{"formula": "TiNb2Ru2N5", "sg": "P3m1, No. 156", "xc": "HSE06 hybrid DFT", "remark": "doubtful: it includes the strain energy of another functional's geometry", "formation energy [eV per atom]": -0.34}
{"formula": "InB4PAs4", "sg": "I-4, No. 82", "xc": "r2SCAN meta-GGA", "formation energy [eV per atom]": -0.02}
{"formula": "RbAlSi", "sg": "P-6m2, No. 187", "xc": "RPA@r2SCAN", "formation energy [eV per atom]": -0.10}
{"formula": "ScNiZn4", "sg": "P-6m2, No. 187", "xc": "SCAN", "remark": "doubtful: it includes the strain energy of another functional's geometry", "formation energy [eV per atom]": -0.35}
{"formula": "GdCoSi", "sg": "P4/nmm, No. 129", "xc": "SevenNet-0 (machine-learned potential)", "formation energy [eV per atom]": -0.77}
{"formula": "Ti2InSb3", "sg": "P-4m2, No. 115", "xc": "PET-OMAD-S (machine-learned potential)", "formation energy [eV per atom]": -0.31}
{"formula": "HgZn4STe4", "sg": "R3m, No. 160", "xc": "r2SCAN-L", "remark": "doubtful: it includes the strain energy of another functional's geometry", "formation energy [eV per atom]": -0.47}
{"formula": "InBY4Sb6", "sg": "Cm, No. 8", "xc": "vdW-DF-cx", "remark": "doubtful: it includes the strain energy of another functional's geometry", "formation energy [eV per atom]": -0.25}
{"formula": "Li2HgSiS3Se", "sg": "Cm, No. 8", "xc": "r2SCAN+D3(BJ)-ATM", "formation energy [eV per atom]": -1.00}
{"formula": "Zr3NbC4", "sg": "Cmmm, No. 65", "xc": "BLYP", "formation energy [eV per atom]": -0.93}
{"formula": "InAl3P3Bi", "sg": "P3m1, No. 156", "xc": "HSE06 hybrid DFT", "formation energy [eV per atom]": -0.36}
{"formula": "CaLaZnTaO6", "sg": "Cm, No. 8", "xc": "SevenNet-0+D3(BJ) (machine-learned potential)", "formation energy [eV per atom]": -2.93}
{"formula": "SnSi5Ge4", "sg": "Imm2, No. 44", "xc": "SCAN", "remark": "doubtful: it includes the strain energy of another functional's geometry", "formation energy [eV per atom]": 0.08}
{"formula": "MgCu2SbS4", "sg": "I-42m, No. 121", "xc": "DFT (PBEsol)", "formation energy [eV per atom]": -0.48}
{"formula": "Zn3Pt6CoNi2", "sg": "C2/m, No. 12", "xc": "r2SCAN meta-GGA", "formation energy [eV per atom]": -0.38}
{"formula": "In4AlN5", "sg": "R3m, No. 160", "xc": "r2SCAN+rVV10+SOC", "formation energy [eV per atom]": -0.37}